Calculated properties

At the r²SCAN+rVV10 level, a free-standing (010) film of 6 cation layers cut from polar orthorhombic (Pca21) HfO2 (polar axis c, with 2 NH3 taken up on each face per 26 Å² cell) (remark: the same calculation in HSE06 missed its lab check; sensitive to the arrangement of H; the k-mesh can miss a band edge) shows an ionisation energy (from the bulk band edge, mean of both faces) of 5.29 eV.

At the r²SCAN+rVV10 level, a polar o-phase (Pca21) Hf₀.₅Zr₀.₅O₂ (101) film with 8 layers of metal ions and vacuum on both sides (polar axis c, Hf and Zr in alternate planes, with 1 × (F⁻ added on the positive face and O replaced by F on the negative face) per 37 Å² cell) (remark: not checked against measurements; the k-mesh can miss a band edge) shows an ionisation energy (polarization's positive face) of 6.93 eV, an ionisation energy (polarization's negative face) of 7.44 eV, an electron affinity (polarization's positive face) of 2.76 eV, an electron affinity (polarization's negative face) of 3.27 eV and a calculated band gap (counting any surface states) of 4.17 eV.

At the one-shot HSE06 on r²SCAN+rVV10 orbitals and geometries level, a slab model of the monoclinic ZrO₂ (011) surface (P21/c, free-standing, 8 cation layers) (with 2 × (O replaced by 2 F) on each face per 38 Å² cell) (remark: this method missed its lab check; the k-mesh can miss a band edge) shows an ionisation energy (from the bulk band edge, mean of both faces) of 10.30 eV.